Ni2Al5, (001) film, thickness ~10 Å, In replacing the outermost Al atoms | BEEF-vdW | electron work function: 4.7 eV
Sc4CSe3 (space group Cmmm), neutral Sc vacancy (13-fold site), 32-atom cell | DFT-r2SCAN | electronic DOS in a window of about ±0.4 eV centered on the Fermi energy: 0.313 states/eV per atom
(001) CsZnBr3 surface (space group C2/m, No. 12), 5.8 Å thick film | DFT (LDA) | computed direct band gap: 4.230 eV
InGaAl4Sb6 (space group P1, No. 1), neutral vacancy on the Sb sublattice (site 5 of 6), pure-element reservoirs, 24-atom supercell | mBEEF (remark: doubtful: it includes the strain energy of another functional's geometry) | formation enthalpy: 3.4 eV
(110) Rh3Ni surface (space group Pmmm, No. 47), 6.5 Å thick film | DFT-r2SCAN (remark: doubtful) | electron work function: 5.0 eV
Sn3O4 (space group Pbam), neutral Sn vacancy (6-fold site), 42-atom cell | DFT-HSE06 | computed largest energy gap near the Fermi level: 1.162 eV | computed gap between the highest occupied and lowest unoccupied levels: 0.000 eV [measured: Sn3O4 (phase not stated): optical gap 2.62 eV (hydrothermally grown microspheres)]
NbCuIn2 (space group P4/mmm, No. 123), Mo replacing Nb, 1 out of 8 | PET-OMAD-S (machine-learned potential) | substitution energy: 0.9 eV
CaHCl2 (space group P-1, No. 2), Se replacing Cl (site 1 of 2), 1 out of 20 | ωB97X (remark: doubtful) | computed largest energy gap near the Fermi level: 6.916 eV